Simulation summary

Sc₂CsS₃ (space group P3̄m1); r²SCAN; B0: 62 GPa
GdAs31Te16Se32 (space group Cm); HSE06; computed energy band gap: 1.07 eV
SmAgS2 (space group Pnma); HSE06 with spin-orbit coupling where it matters, averaged at 300 K, over all directions (remark: without spin-orbit coupling); average effective mass of holes with the HSE06 hybrid functional: 0.85 m_0
V₄Li₃O₁₂ (space group P1̄); r2SCAN+rVV10; ΔEf: -2.42 eV atom⁻¹
Ga₆In₇BiAg₁₄O₂₈ (space group P3̄); r2SCANh; computed energy band gap: 1.68 eV
MgBi₂Te₄ (space group R3̄m), (0001) surface plane; r2SCAN+rVV10; surface energy per unit area: 0.15 J/m2
SnSrAs₂ (space group R3̄m), (0001) surface plane; r2SCAN+rVV10; surface energy per unit area: 0.62 J/m2
Os₇Hf₄Ge₆ (space group Im3̄m); r²SCAN; computed energy band gap: 0.00 eV
Cd₁₆Hg₇Mg₇Tl₂S₃₂ (space group P4̄2m); HSEsol; computed energy band gap: 0.47 eV
α-Ga₂O₃, (011̄2) surface plane; r2SCAN+rVV10; surface energy per unit area: 1.78 J/m2
In₁₀MgSe₁₀S₆ (space group C2/m); r2SCAN+rVV10; ΔEf: -0.75 eV atom⁻¹
Sc₆PtCl₁₀ (space group P1̄), without spin polarization; r2SCAN+rVV10; density ρ: 3.43 g/cm^3; cohesive energy (E_coh): 4.78 eV atom⁻¹
ScS₂H (space group P3m1); r²SCAN; ΔEf: -1.38 eV atom⁻¹
Ca₂GeSiN₄ (space group I4̄); r2SCAN+rVV10; magnetization M: 0.00 μ_B/atom
Ta2IrAl3 (space group P63/mmc); r²SCAN; magnetization M: 0.00 μ_B/atom
WIrTe₄ (space group Pmn2₁); r2SCAN+rVV10; density ρ: 9.34 g/cm^3; energy above the convex hull of competing phases: 92 meV per atom; cohesive energy (E_coh): 4.47 eV atom⁻¹; DOS at the Fermi level: 0.04 per eV per atom
Th4ZrAgIn2 (space group I4/mcm), (210) surface; r²SCAN; work function Φ: 3.62 eV
K₄SO₄Te (space group Pmc2₁), ion: Cu, by: interstitial, directions: 1; HSE06 (on a learned potential's structures, which DFT didn't relax again where its forces were small, with any size correction from that potential's own relaxations, and in HSE06's lattice) (remark: here with no correction for the supercell's size); HSE06 migration barrier of interstitial Cu along the lowest-energy path: 0.98 eV
Ga₁₅BiLa₈O₃₆ (space group Cm); r2SCANh; computed energy band gap: 3.72 eV
Zr₇Se₂S₁₂ (space group P3̄); r2SCAN+rVV10; magnetization M: 0.00 μ_B/atom
SnS₂ (space group Fd3̄m); DD-RSH-CAM with spin-orbit coupling; computed energy band gap: 2.43 eV [experiment: SnS2 (P-3m1): band gap = 2.2 eV (n-type)]
NiSc (space group Cmcm), (111) surface plane, without spin polarization; r²SCAN; surface energy per unit area: 1.46 J/m2
CuTaZrGeSi₂Se (space group P4/nmm); r²SCAN; density ρ: 7.91 g/cm^3; cohesive energy (E_coh): 5.42 eV atom⁻¹; DOS at the Fermi level: 0.168 per eV per atom
Zr₈Cu₃N₁₂ (space group R3̄m), (0001) surface plane; GGA-PBEsol; work function Φ: 5.39 eV